First-principles data

Crystal  Symmetry  System  Method  Result
B4 Co3 Ni1  Pm, no. 6  -  DFT-r2SCAN  unscreened intraband plasma energy 3.32 eV; minimum principal-axis bare plasma energy ħω_p,min 2.80 eV; plasmonic FOM (−Re ε/Im ε) at 633 nm 0.03; absorptance averaged over the solar spectrum in the opaque limit 44 %; luminous transmittance T<sub>lum</sub> for a 10 nm thin film 21 %; width of the energy range where the principal components of Re ε differ in sign 0.00 eV
LiCm(CO3)2  C2/c  -  DFT-r2SCAN  total magnetic moment 7 μB per formula unit; magnetization 0.75 T
Ba2 In1 N1  Cmcm, no. 63  -  r2SCAN+rVV10  number of 5p electrons per barium atom in filled states 5.9; E<sub>F</sub>-referenced center of mass of the occupied Ba 5p partial DOS -12.97 eV; number of 5s electrons per indium atom in filled states 1.5; E<sub>F</sub>-referenced center of mass of the occupied In 5s partial DOS -4.90 eV; number of 5p electrons per indium atom in filled states 2.2; E<sub>F</sub>-referenced center of mass of the occupied In 5p partial DOS -1.21 eV
Ca2 Ge4 Pt3 Sc1  P-4m2, no. 115  -  DFT-r2SCAN  calculated band gap with SOC 0.00 eV
Ca1 Fe1 La1 O6 W1  P1, no. 1  -  r2SCAN+U  density-of-states mass of conduction electrons 4.8 m_e; effective density of states in the conduction band at 300 K 2.6e+20 per cm³; energy of the next same-spin conduction band above the lowest conduction band 0.09 eV; energy of the opposite-spin conduction band minimum above the CBM 0.02 eV; m<sub>h</sub> 3.2 m_e; hole density-of-states effective mass 4.0 m_e
Cl6 Cu2 Sn1  R-3, no. 148  -  DFT-HSE06  calculated E<sub>g</sub> 2.1 eV
C1 P2 Zr6  C2/m, no. 12  -  DFT-r2SCAN  plasma frequency 2.90 eV; Fermi-surface rms average of v<sub>F</sub> 2.99 ×10⁵ m/s; electrical resistivity times electron MFP 19.1 ×10⁻¹⁶ Ω m²; lowest free-carrier plasma energy 2.09 eV; plasma frequency along the direction where it is highest 3.86 eV; ρλ product along the best axis 11.3 ×10⁻¹⁶ Ω m²
CsGdMo2O8  P2/c  -  DFT-r2SCAN  Mo–O nearest-neighbor distance 1.72 Å; Gd–O nearest-neighbor distance 2.33 Å; Cs–O nearest-neighbor distance 3.14 Å
Fr2NaScBr6  Fm-3m  -  DFT-HSE06  calculated E<sub>g</sub> 4.5 eV
Mo1 Ta3 Ti1  Cm, no. 8  -  DFT-r2SCAN  real permittivity ε′ at 633 nm -3.0; imaginary permittivity ε″ at 633 nm 17
Gd4 O4 Se3  Amm2, no. 38  155Gd Mössbauer spectrum  DFT-r2SCAN  site-averaged isomer shift δ<sub>IS</sub> (rel. to SmPd<sub>3</sub> source) 0.53 mm/s
Zr3AuAl3Si2  P-62m  -  DFT-r2SCAN  real permittivity ε′ at 633 nm 5.2; imaginary permittivity ε″ at 633 nm 24
Ag1 Cl8 Na4 V1  Cmmm, no. 65  -  r2SCAN+U+rVV10  electron m* (∥ a) 10 m_e; electron mass parallel to the c-axis 31 m_e
Ga2 Mn2 Si1  P-3m1, no. 164  -  DFT-r2SCAN  on-site magnetic moment m_Mn 2.45 μ_B; on-site magnetic moment m_Ga -0.08 μ_B; on-site magnetic moment m_Si -0.09 μ_B
Al1 Ca1 Ge1  Pnma, no. 62  -  DFT-r2SCAN  CIELAB lightness L* 75; redness (a*) 0.00; b* (CIELAB color) -4; CIELAB chroma C* 4
Ce1 H2 Ni1 P1  P6<sub>3</sub>/mmc, no. 194  -  DFT-r2SCAN  net spin moment 0.0 Bohr magnetons per atom